DFT results

1. Fd-3m Co3O4(110) on a Fd-3m Si(110) substrate: r²SCAN+rVV10 with HSE06 band edges valence offset (film less substrate) -1.95 eV, conduction offset (film less substrate) 0.137 eV
2. P4/mmm TiAl(101)/Pmmn Cu3Al(001): r²SCAN+rVV10 work of separation 3.33 J/m², shortest distance across 2.46 Å, contact potential -0.488 eV